At the r²SCAN level, MgZnO2 (Pmc2₁) containing 6.6×10²⁰ cm⁻³ Mo dopants on Zn sites (Mo occupancy of 3.12% of the Zn sites) (ordered alloy, periodic array of neutral dopants, at the undoped r2SCAN lattice, site symmetry 1, no spin-orbit coupling) (remark: not checked against measurements; another form is close in energy, and other methods may prefer it) shows a dopant scattering potential for electrons (rms matrix element times cell volume, between states 0.56 Å⁻¹ apart and 0.78 eV from the band edge) of 66 eV Å³. According to r²SCAN+rVV10, an isolated slab with 8 metal-atom layers built from bulk ferroelectric Pca21 ZrO2 in the (011) orientation (polarization along c, fluorine substituted for oxygen 2:1 on both surfaces, 3 O replaced per surface per 38 Å² cell) (remark: not checked against measurements; includes the effect of the field from its faces' net charge; the bare film is only metastable) has an energy change from the bare film (per O replaced by 2 F, taking up HF and giving off H2O, negative if favorable) of -2.171 eV. According to HSE06-D3(BJ) on r²SCAN+rVV10 geometries, a bilayer of PtSSe (S-Pt-Se from the bottom) on GaS in AbbA AbC stacking (sites lettered from the bottom, anions in capitals, strained to a common lattice) (remark: not checked against measurements) has an electrostatic potential step (vacuum above minus below) of 732.3 mV. At the r²SCAN level, an O atom (bonded to 2 Ga and 1 Zn; 3.71 Å from the defect) at an O vacancy with one H 2.2 Å away (charge -1; as H on metal; the missing O was bonded to 3 Ga; the metals nearest to the vacant site are Ga at 1.6 Å, Ga at 1.6 Å, Ga at 2.5 Å, Ga at 3.2 Å and Ga at 3.3 Å) in a-InGaZnO (In:Ga:Zn = 1:3:2) (remark: not checked against measurements; a learned potential made the glass; metals trap two of the electrons, and in HSE06 such forms are almost never as stable as charge +1; without the cell's charged background, about 0.2 eV higher per unit of positive charge; with the core hole its sign may differ) shows an initial-state O 1s binding-energy shift (relative to its element's mean in the defect-free film) of 0.43 eV and an initial-state O 1s binding-energy shift (relative to the same atom without the defect) of -0.09 eV. At the HSE06 on r²SCAN+rVV10 geometries level, tin-doped Hf0.5Zr0.5O2, monoclinic P21/c polymorph, 6.25% cation-site doping (ε_xx = ε_yy = +2% referred to the polar phase's (001) plane, this phase's own lowest-energy orientation, one SQS realization, Hf15Zr15Sn2O64) (remark: not checked against measurements) shows a highest filled level relative to the polar Pca21 film's (aligned at the anions) of 0.07 eV and a lowest empty level relative to the polar Pca21 film's (aligned at the anions) of -0.14 eV. According to HISS, the Si_2Ge≡Ge• dangling bond with added Cl, near the SiO2/relaxed Si0.75Ge0.25(001) interface (Si0.75Ge0.25 side of interface 1, d = 0.9 Å) (remark: one site in one model; the site was built around H, so may be tight; a lower structure may be missing; not checked against measurements) has a passivation reaction energy (negative if exothermic) exchanging atoms with Cl2 molecules (Fermi level at mid-gap of Si0.75Ge0.25) of -2.14 eV and a passivation reaction energy (negative if exothermic) from HCl, releasing 1/2 H2 (Fermi level at mid-gap of Si0.75Ge0.25) of -1.12 eV. According to BEEF-vdW on rescaled rev-vdW-DF2 geometries, a single Rh_Si defect 3.1 Å beneath the Si-terminated PtSi(011) surface (lattice parameters b < a < c) (remark: the same calculation in rev-vdW-DF2 missed its lab check on pure metals) has a substitution energy (Rh taken from solid Rh, Si returned to solid Si) of 1.15 eV and a segregation energy (from the like site 5.1 Å deep, negative if this site is favored) of -0.26 eV. According to r²SCAN with half a core hole, an O atom (neighbours Ga at 1.88 Å (which has 4 O), Ga at 1.95 Å (4 O), In at 2.19 Å (6 O), In at 2.58 Å (6 O)) in a-InGaZnO (In:Ga:Zn = 1:4:1) (no defects, quench #7, broadening = 1 eV, energy calibrated to expt. ZnO peak) (remark: not checked against measurements; a learned potential made the glass) has a peak cross-section of the O K-edge absorption (1st of 2 peaks) of 1.55 Mb and a peak cross-section of the O K-edge absorption (2nd of 2 peaks) of 1.18 Mb. According to HSE, near-interfacial C_i defect in an a-HfO2/a-InGaZn4O7 stack (4.3 Å into the amorphous HfO2 from interface 1, bonded to 3 O at charge +4, bonded to 1 Hf + 2 O at charge +2) (remark: one site in one model) has a net spin moment (charge state +4) of 0.00 μB, a length of the C atom's shortest bond, to O (charge state +4) of 1.231 Å and an intrinsic atomic orbital (IAO) charge of the C atom (charge state +4) of 0.73 e. At the HSE level, a Sr substitutional on Zn (SrZn) in ordered ZnSe0.25S0.75 (P-43m) (ordered phase of the alloy) shows a distance from the Sr atom to its nearest neighbour, S (charge 0) of 2.72 Å and a displacement of the Sr atom from the lattice site (charge 0) of 0.16 Å. According to r²SCAN, a Zn atom (bonded to 4 O; 3.07 Å from the defect) at an O vacancy holding one H (charge -1; as H on metal; the missing O was bonded to 2 In, 1 Ga and 1 Zn; nearest metals In at 2.0 Å, In at 2.2 Å, Zn at 2.5 Å, Ga at 3.0 Å and Zn at 3.1 Å) in amorphous In-Ga-Zn oxide (In:Ga:Zn = 2:1:3) (remark: not checked against measurements; a learned potential made the glass; metals trap two of the electrons, and in HSE06 such forms are almost never as stable as charge +1; without the cell's charged background, about 0.2 eV higher per unit of positive charge; with the core hole its sign may differ) has an initial-state Zn 1s binding-energy shift (relative to its element's mean in the defect-free film) of 0.45 eV and an initial-state Zn 1s binding-energy shift (relative to the same atom without the defect) of 0.15 eV. According to PBEsol on HSE06 geometries, Zr on La's site in hexagonal La2O3 (P-3m1) (charge 0, spin 1/2, about Cs symmetry, nucleus: Zr with 5 O at 2.06 to 2.17 Å, part of the defect and with the most spin) (remark: hardly checked against measurements for such a metal; this charge is never the stable one; the orbital term is left out, and may be large; the isotropic part lacks core polarization) has an axial ⁹¹Zr hyperfine coupling b (A∥ = a + 2b) of -6.65 MHz. According to r²SCAN, an O atom (bonded to 1 In, 1 Ga and 2 Zn; 3.34 Å from the defect) at an O vacancy (charge +2; the missing O was bonded to 2 In and 2 Zn; nearest metals In at 2.0 Å, In at 2.2 Å, Zn at 2.6 Å, Zn at 2.9 Å and Zn at 3.1 Å) in a-InGaZnO (In:Ga:Zn = 3:1:1) (remark: not checked against measurements; a learned potential made the glass; includes a lasting rearrangement of the glass; without the cell's charged background, about 0.2 eV higher per unit of positive charge; with the core hole its sign may differ) has an initial-state O 1s binding-energy shift (relative to its element's mean in the defect-free film) of 0.46 eV and an initial-state O 1s binding-energy shift (relative to the same atom without the defect) of 0.07 eV. At the PBE0-D3(BJ)//ωB97X-D3(BJ) level, the prereactive complex in the gas-phase abstraction reaction of IrCl(CO)3 with SiH3 forming Ir(CO)3 and SiH3Cl (multiplicity = 2) (remark: not checked against measurements; strong spin-orbit coupling is left out) shows an enthalpy at 298 K relative to the separated reactants of -151.2 kJ/mol. At the GGA-PBEsol level, zirconium nitride (ZrN) (Fm-3m) (shear plane (110), shear direction [001], remaining stresses zero) shows a true shear stress (at 21% shear strain) of 29.2 GPa, a true shear stress (at 24.5% shear strain) of 34.3 GPa, a true shear stress (at 28% shear strain) of 39.2 GPa and a true shear stress (at 31.5% shear strain) of 43.5 GPa. According to HSE06 on r²SCAN geometries, an O atom (neighbours Ga at 1.86 Å (which has 5 O), Ga at 1.89 Å (3 O), In at 2.11 Å (5 O); 2.44 Å from the defect) at an O vacancy (charge 0; the missing O was bonded to 3 Ga; nearest metals Ga at 1.4 Å, Ga at 1.6 Å, Ga at 2.8 Å, Ga at 3.2 Å and Ga at 3.4 Å) in amorphous In-Ga oxide (In:Ga = 1:5) (remark: such values missed their lab check; a learned potential made the glass) has a quadrupole coupling C_Q of ¹⁷O of 5.81 MHz and a field-gradient asymmetry η of 0.15. According to ωB97X-D3(BJ), the gas-phase reaction Hf(N(CH3)2)3Cp + Si(NH2)4 → Hf(N(CH3)2)3(NH2) + Si(NH2)3(cyclo[CHCHCHCHCH]) (second reactant: a molecular model of an amino group; surface modeled: silicon nitride) has a Hf-N distance (new bond in the first product) of 2.07 Å, a Hf-N Mayer bond order (new bond in the first product) of 1.08, a Hirshfeld charge on the Hf in the first product of 0.71 e, a Si-C distance (new bond in the second product) of 1.91 Å, a Si-C Mayer bond order (new bond in the second product) of 0.92 and a Hirshfeld charge on the Si in the second product of 0.45 e. According to harmonic transition-state theory on optB88-vdW//rev-vdW-DF2, the reaction Rh(CH2CHCH2)(CO)2* → Rh(CO)2* + CH2CHCH2* on Rh(111) precovered with 2.0 CH2CHCH2 per nm² (1.01 nm² cell) (remark: the same calculation in rev-vdW-DF2 missed its lab check on clean surfaces' barriers; the layer rearranges into a higher form than its reference, and a lower one may exist; DFT didn't follow the whole path; may be too fast, as any rise to the separated fragments isn't counted) has a log10 of the forward rate constant in s⁻¹ (200 °C) of 1.2, a log10 of the forward rate constant in s⁻¹ (300 °C) of 3.2, a log10 of the forward rate constant in s⁻¹ (400 °C) of 4.5 and a log10 of the reaction probability per collision from the gas (300 °C, if the layer doesn't block it) of 0.0. At the r²SCAN level, an O atom (bonded to 3 Ga; 2.87 Å from the defect) at an O vacancy holding one H (charge +1; as H on metal; the missing O was bonded to 2 Ga and 2 Zn; nearest metals Zn at 1.9 Å, Ga at 1.9 Å, Zn at 2.4 Å, Ga at 2.4 Å and Zn at 3.4 Å) in amorphous gallium-zinc oxide (2:1 Ga:Zn) (remark: not checked against measurements; a learned potential made the glass; without the cell's charged background, about 0.2 eV higher per unit of positive charge; with the core hole its sign may differ) shows an initial-state O 1s binding-energy shift (relative to its element's mean in the defect-free film) of 0.62 eV and an initial-state O 1s binding-energy shift (relative to the same atom without the defect) of 0.16 eV. At the HSE06 ΔSCF level, a Si atom (bonded to 1 H at 1.60 Å and 3 Si at 2.33 to 2.35 Å; bonded to the added H; 7.0 Å into the Si from the Si/SiO2 interface at the channel's lower face) at interstitial H (charge +1; 7.8 Å into the Si from the Si/SiO2 interface at the channel's lower face) in a stack of Hf0.5Zr0.5O2/SiO2 (IL)/Si(001) (remark: atoms' shifts narrowly missed their lab check; one small model of the interface; the frozen core made Si's shifts 12% too large in test molecules) shows a core-level Si 2p binding-energy shift (relative to the same atom without the defect) of 1.05 eV. According to DD-RSH-CAM, an Er dopant on an In site in In3AlAs4 (P-43m, #215) (atomically ordered alloy) has a distance from the Er atom to its nearest neighbour, As (charge 0) of 2.75 Å and a displacement of the Er atom from the lattice site (charge 0) of 0.02 Å. At the rev-vdW-DF2 level, the reaction iPr-dad* → CH3CH(CH3)NCHCH* + CH3CH(CH3)N* on Ni/Si-terminated NiSi(010) (axes b < a < c) (iPr-dad: 1,4-diisopropyl-1,4-diazabutadiene) shows a N-C distance in the transition state (breaking bond) of 2.09 Å, a magnitude of the transition state's imaginary frequency (rigid slab) of 355 cm-1, a net Bader charge on the adsorbate in the transition state of -1.98 e and a zero-point correction to the forward barrier of -0.08 eV. At the GGA-PBEsol level, a kink in the A step (close-packed, with a square microfacet) on the (111) surface of nickel (Ni) (Fm-3m) (6-fold coordinated Ni site (neighbors within 2.94 Å) on vicinal (9 7 13) with 8.2 Å wide terraces and a kink–kink distance of 6.1 Å, no reconstruction) shows an outward displacement from the bulk site (normal to the vicinal surface) of -0.14 Å, a mean change in its bond lengths from the bulk of -2.7 %, a centre of its occupied d states (relative to the Fermi level) of -1.62 eV and an atomic magnetic moment of 0.77 μB. According to ωB97M-V/SMD//B3LYP-D4, the aqueous cleavage of the Si-Si bond of Si(OH)2-Si on an edge of a ten-atom cage cut from silicon and capped with H, as on a (100) face (a cluster model of silicon) by acid hydrolysis with H3O⁺ (3 additional explicit water molecules, 1 M etchant, direct pathway without adduct formation) (remark: this method missed its lab check; probably too high, as the hydronium must stay beside the bond) has a gas-phase electronic part of the Gibbs energy barrier at 25 °C of 156.6 kJ/mol, a continuum solvation part of the Gibbs energy barrier at 25 °C of -111.2 kJ/mol, a zero-point part of the Gibbs energy barrier at 25 °C of 11.4 kJ/mol, a thermal enthalpy part of the Gibbs energy barrier at 25 °C of -7.3 kJ/mol and an entropic (-TΔS) part of the Gibbs energy barrier at 25 °C of 70.8 kJ/mol.